Simulation summary

## bixbyite In2O3 in Ia-3, pair made of In-site Hf and an O vacancy, at the In site with 6 O neighbors (average distance 2.19 Å), spin moment 1 μB in the +2 charge state and 0 μB in the +1 charge state
HSE06 results
remark: the pair isn't bound at some charges; the host also self-traps holes; such energies were too low in their lab check
classical (Franck-Condon) emission energy for radiative hole capture at charge +1: 1.59 eV

## 4H-SiC, C-site Al, hexagonal C site, spin moment 2 μB in charge state +1 and 1 μB in charge state 0
DD-r2SCAN results
remark: the same atoms are lower as another defect; the spin is unsure; such values missed their lab check
vertical emission energy for radiative capture of an electron by the defect in charge state +1: 1.63 eV
E_opt (vertical), electron photoionization to the conduction band from charge 0: 2.40 eV
classical (Franck-Condon) emission energy for radiative hole capture at charge 0: 1.10 eV
optical ionization energy (vertical) for hole detrapping from charge +1: 1.87 eV

## alpha-Al2O3 in R-3c, Al-site Bi, total spin moment of 1 μB in the +1 charge state and 0 μB in the 0 charge state
r2SCAN results
remark: such energies were too low in their lab check
vertical emission energy for radiative capture of an electron by the defect in charge state +1: 3.93 eV
E_opt (vertical), electron photoionization to the conduction band from charge 0: 6.13 eV
classical (Franck-Condon) emission energy for radiative hole capture at charge 0: 1.02 eV
optical ionization energy (vertical) for hole detrapping from charge +1: 3.22 eV

## monoclinic HfO2 in P21/c, pair made of Hf-site Sc and an O vacancy, O site with 3 Hf ligands, mean bond length 2.08 Å, net spin moment 1 μB when the charge is 0 and 0 μB when it is -1, metastable geometry at charge -1
HISS results
remark: the host also self-traps holes; such values missed their lab check
classical (Franck-Condon) emission energy for radiative hole capture at charge -1: 4.18 eV
optical ionization energy (vertical) for hole detrapping from charge 0: 6.27 eV

## wurtzite GaN in P63mc, Mg on Ga's site next to a vacancy of Ga, net spin 0 μB at charge 0 and 1 μB at charge -1, in a metastable form at charge -1
DD-r2SCAN results
remark: a lower electronic state was found; such values missed their lab check
vertical emission energy for radiative capture of an electron by the defect in charge state 0: 0.62 eV
E_opt (vertical), electron photoionization to the conduction band from charge -1: 2.73 eV
classical (Franck-Condon) emission energy for radiative hole capture at charge -1: 0.96 eV
optical ionization energy (vertical) for hole detrapping from charge 0: 3.07 eV

## beta-Ga2O3 in C2/m, pair made of O-site S and an O vacancy, 3-fold Ga-coordinated O site (mean distance 1.91 Å) and 3-fold Ga-coordinated O site (mean distance 1.87 Å), total magnetic moment 1 μB for q = +1 and 0 μB for q = 0, metastable configuration for q = +1
DD-r2SCAN results
remark: one charge is never the lowest (negative U); such values missed their lab check
vertical emission energy for radiative capture of an electron by the defect in charge state +1: 1.39 eV
E_opt (vertical), electron photoionization to the conduction band from charge 0: 3.97 eV

## monoclinic ZrO2 in P21/c, Cu on Zr's site, net spin 3 μB at charge +2 and 2 μB at charge +1
DD-r2SCAN results
remark: the same atoms are lower as another defect; the spin is unsure; such values missed their lab check
vertical emission energy for radiative capture of an electron by the defect in charge state +2: 3.97 eV

## anatase TiO2 in I41/amd, Ti vacancy, μ_tot(q = 0) = 2 μB, μ_tot(q = -1) = 1 μB, q = -1 in a metastable atomic configuration
DD-r2SCAN results
remark: one charge is never the lowest (negative U); the host also self-traps holes; such values missed their lab check
classical (Franck-Condon) emission energy for radiative hole capture at charge -1: 0.70 eV